Calculated properties

HgSrO2 (R-3m)
functional: GGA-PBEsol
hole effective mass (harmonic mean over directions): 1.208 m₀